{"compound": "Al2O3", "space_group": "R-3c", "system": "corundum-type structure, in uniaxial strain normal to (0001), lateral lattice held", "method": "PBEsol", "remark": "not checked against measurements; in r2SCAN an instability sets in before the peak", "uniaxial-strain ideal strength σ_ideal at the first Cauchy stress maximum [GPa]": 59.8, "engineering tensile strain at peak stress [%]": 19.3}
{"compound": "gas-phase dissociative ionization e⁻ + Sn(tBu)(NMe2)3 → Sn(NMe2)3 + tBu⁺ + 2 e⁻", "method": "PBE0-D3(BJ)//ωB97X-D3(BJ)", "remark": "not checked against measurements", "thermodynamic threshold energy at 0 K [eV]": 8.75}
{"compound": "dissociative electron ionisation of an isolated SiH2BrI molecule giving neutral SiH2Br, I⁺ and 2 outgoing electrons", "method": "CCSD(T)//ωB97X-D3(BJ)", "remark": "not checked against measurements", "thermodynamic threshold energy at 0 K [eV]": 13.33}
{"compound": "Cd3Sc", "space_group": "P6_3/mmc", "system": "r2SCAN structure", "method": "r²SCAN + spin-orbit coupling + Boltzmann transport with a constant mean free path", "remark": "not checked against measurements", "orbital contribution to the transverse MR ratio (3-axis avg., B·λ = 100 T·nm) [%]": 1.9, "orbital contribution to the transverse MR ratio (3-axis avg., B·λ = 1000 T·nm) [%]": 60, "orbital Δρ_∥/ρ_0 averaged over three axes at Bℓ = 100 T·nm [%]": 0.52, "orbital Δρ_∥/ρ_0 averaged over three axes at Bℓ = 1000 T·nm [%]": 12}
{"compound": "4H-CSi", "system": "Ba replacing Si (BaSi), 4H polytype, quasi-cubic (k) Si site, charge -2", "method": "HSE06 (partly with r²SCAN force constants) + T-matrix", "remark": "not checked against measurements; the defect's scattering is probably a little low; a weak resonance can come from the cell's size; from a small supercell, whose images affect the defect strongly", "ν_res for phonon scattering [THz]": 2.9}
{"compound": "Mo_1 on Al(110)", "method": "transition-state theory on RPBE with r²SCAN+rVV10's prefactor", "remark": "the same calculation in r2SCAN+rVV10 missed its lab check on barriers; the adatom is metastable, as it's lower once it enters or rearranges the surface; the prefactor is assumed, and may be tenfold off", "k_hop per path along the easiest direction (T = 25 °C) [s⁻¹]": 3.4e+07, "k_hop per path along the easiest direction (T = 100 °C) [s⁻¹]": 3.6e+08, "k_hop per path along the easiest direction (T = 250 °C) [s⁻¹]": 5.5e+09, "k_hop per path along the easiest direction (T = 400 °C) [s⁻¹]": 2.5e+10}
{"compound": "amorphous mixed oxide of indium, gallium and zinc in the atomic proportions 1:1:2", "system": "O atom (bonded to 1 In and 3 Zn; 3.12 Å from the defect) at an O vacancy (charge +2; the missing O was bonded to 1 In and 3 Zn; nearest metals In at 2.1 Å, Zn at 2.3 Å, Zn at 2.5 Å, Zn at 2.8 Å and Ga at 3.4 Å)", "method": "r²SCAN", "remark": "not checked against measurements; a learned potential made the glass; without the cell's charged background, about 0.2 eV higher per unit of positive charge; with the core hole its sign may differ", "O 1s BE shift (initial state only) vs. mean O BE of the defect-free film [eV]": 0.24, "initial-state O 1s core-level shift (CLS) from the same atom's binding energy in the pristine structure [eV]": 0.18}
{"compound": "polar orthorhombic (Pca21) ZrO2 with Ba on 9.38% of the cation sites and compensating vacancies on 4.69% of the O sites", "system": "stress-free, one quasi-random Zr29Ba3O61 cell", "method": "r²SCAN", "remark": "the polar phase is strongly distorted", "mean static dielectric constant at fixed strain": 29.1, "ε_11^S (static, a = long axis)": 26.1, "static dielectric constant along b at fixed strain": 28.7, "clamped static relative permittivity along the polar axis c": 32.5}
{"compound": "product complex of the gas-phase protolysis CoCp(CO)2 + HI → CoI(CO)2 + CpH", "system": "singlet", "method": "PBE0-D3(BJ)//ωB97X-D3(BJ)", "remark": "not checked against measurements", "H_rel (298 K, separated reactants as zero) [kJ/mol]": -27.3}
{"compound": "Mo(C6H6)2_ads on molybdenum (110)", "method": "detailed balance with unit sticking on rev-vdW-DF2", "remark": "this method missed its lab check on binding energies", "log10 of the rate constant for desorption in s⁻¹ at 200 °C": -5.7, "log10 of the rate constant for desorption in s⁻¹ at 300 °C": -1.9, "log10 of the rate constant for desorption in s⁻¹ at 400 °C": 0.7}
{"compound": "InP", "space_group": "F-43m", "system": "intrinsic stacking fault (ISF) on (111), under 2% compressive biaxial strain in the plane", "method": "PBEsol on r²SCAN geometries", "remark": "not checked against measurements", "planar fault energy [mJ/m²]": 12.7}
{"compound": "CCHCHCCHC* dissociation into CCHCHC* and CHC* on I-precovered Rh(111) (3.0 I/nm²)", "system": "1.01 nm² cell", "method": "rev-vdW-DF2", "remark": "not checked against measurements", "ΔE_rxn (species adsorbed separately) [eV]": 0.09}